DFT results

- InAl4N5 (space group Cmc2_1), hydrogen interstitial (H(i)): r²SCAN (remark: may include the filling of a band) binding energy of one added H atom -2.49 eV
- ZnGa2GeAsP3 (space group Cm): r²SCAN static permittivity that screens a point charge 12.3
- V5B6 (space group Cmmm), dilute Cu solute: r²SCAN heat of solution of Cu 1.96 eV, heat of solution of Cu at saturation 1.96 eV, change of volume by one atom of Cu 0.1 Å³, excess of the heat at saturation over that from the element 0.00 eV
- LiMgSb (space group P6_3mc): r2SCAN+rVV10 bulk modulus 35 GPa
- Hg2InGa2AlS8 (space group C2): HSE06+D3 calculated band gap 2.74 eV
- VPt8(301) surface (space group I4/mmm): r²SCAN work function 5.46 eV
- ZnSi2N2 (space group Cmc21), (310) surface: r²SCAN (remark: perhaps lowered by a distortion) surface energy 1.01 J/m²
- OsBeSi(110) surface (space group I4mm): r²SCAN work function 4.64 eV
- CsAlGeO4 (space group Pna2_1): r²SCAN density 4.05 g/cm³, energy above competing phases -39 meV/atom, cohesive energy 5.27 eV/atom
- In2Mo3O12 (space group C2/c), (010) surface: r²SCAN ionization potential 8.50 eV
- Rh2Ir7HgSn8Bi2 (space group R-3m): r²SCAN net magnetic moment 0.00 μB per atom
- Ag2Nb2WO8F2 (space group Pc): r²SCAN volume 12.6 Å³ per atom
- Hf6Mn7Cd8 (space group P-1): r²SCAN shear modulus 43 GPa, Young's modulus 109 GPa
- Ca5Ta4O15 (space group P-3c1): HSE06 net magnetic moment 0.00 μB per atom
- W7N9 (space group P63/mcm), no spin: r²SCAN volume 10.5 Å³ per atom
- Hf3Ti (space group P63/mmc): r²SCAN density 11.51 g/cm³, energy above competing phases 32 meV/atom, cohesive energy 5.96 eV/atom, states at Fermi level 0.70 per eV per atom